DFT results

Pt$_8$PTe$_7$ (P$\bar{4}$m2) was studied in DFT-r2SCAN, where its calculated density equals 10.05 g/cm³, its E$_{hull}$ (compound itself excluded from the hull) equals 139 meV/atom, its E$_{coh}$ equals 4.32 eV per atom and its total density of states (TDOS) at E$_F$ equals 0.32 per eV per atom.
Na$_8$Al$_6$Si$_6$O$_{25}$ (P23) was studied in DFT-r2SCAN, where its calculated density equals 2.17 g/cm³, its E$_{hull}$ (compound itself excluded from the hull) equals 61 meV/atom and its E$_{coh}$ equals 5.72 eV per atom.
NdBi$_{15}$SbOSe$_{10}$ (Pm) was studied in r²SCAN+rVV10, where its calculated density equals 8.16 g/cm³, its E$_{hull}$ (compound itself excluded from the hull) equals 67 meV/atom and its total density of states (TDOS) at E$_F$ equals 0.16 per eV per atom.
MgCr2O7 (Pa-3) was studied in DFT-r2SCAN, where its calculated density equals 2.46 g/cm³, its E$_{hull}$ (compound itself excluded from the hull) equals 7 meV/atom and its E$_{coh}$ equals 4.89 eV per atom.